| compound | symmetry | system | theory | remark | result |
|---|---|---|---|---|---|
| rhombohedral Pd2 Sn1 Ti2(10-11) surface | R-3m | 3.7 Å thick | MACE-MPA-0 (machine-learned potential) | - | γ_surf 1.48 J m-2 |
| Ga4AlBN4BiSb | Cm | - | r2SCAN+SOC | - | V/N 14.9 Å³/atom |
| CsICl6 | R-3m | - | PET-MAD-S 1.6+D3(BJ) (machine-learned potential) | - | V/N 31.5 Å³/atom |
| tetragonal Co4 Fe1 | I4/m | - | DFT (PBEsol) | - | calculated VBM–CBM gap 0.00 eV |
| tetragonal ordered In0.125Ga0.5Al0.375P | P-42m | S_{P} defect (next to 1 Al, 2 Ga and 1 In), 1 out of 16 | r2SCAN meta-GGA | - | substitutional energy 0.47 eV |
| V8Pt | I4/mmm | (101) surface, 8.6 Å film | DFT (PBEsol) | - | electronic density of states near the Fermi level (within about 0.2 eV) 1.213 states/eV per atom |
| C15 Mg2Th | - | Mg_{Th}[0] defect, magnesium-rich, 24 atoms/cell | DFT (PBEsol) | - | E_f 0.22 eV |
| orthorhombic YScO3 (yttrium scandate) | Pnma | (001) facet, 5.4 Å thick | HSE06 hybrid DFT | - | calculated direct band gap 4.832 eV |
| cubic ordered CaTe0.75Se0.25 | Pm-3m | V_{Te}[0] defect, supercell of 32 atoms | evGW@r2SCAN | doubtful | calculated largest gap near E_F 1.890 eV |
| rhombohedral Al6 As6 Ga1 P1 | R3m | As_{Al}[0] defect (site 3 of 6), supercell of 42 atoms | HSE06 hybrid DFT | - | calculated energy gap between occupied and unoccupied states 0.704 eV |
| cubic Al1 Ti2 W1(110) surface | Fm-3m | 8.9 Å thick | AM05 | - | WF 4.05 eV |
| D0c Pt3Al | - | Fe_{Al} defect, 1 out of 8 | N12 | doubtful | net spin magnetisation per cell 4.673 Bohr magnetons |
| chalcopyrite CdSnSb2(110) surface | - | 13.8 Å thick | DFT-LDA | - | ionization energy 4.66 eV |
| trigonal ordered ZrSnS1.5Se2.5 | P3m1 | Sn_{Se}[0] defect (site 5 of 5), 36-atom cell, μ_i = μ_i(pure element) | rVV10 | doubtful | E_f 3.13 eV |
| trigonal Fe1 H6 Mg1 Rb2 | P-3m1 | - | r2SCAN meta-GGA | - | average electron effective mass 1.42 mₑ |
| Hf6Fe2CoN6 | Fmmm | - | r2SCAN meta-GGA | - | magnetic moment per atom 0.20 μB per atom |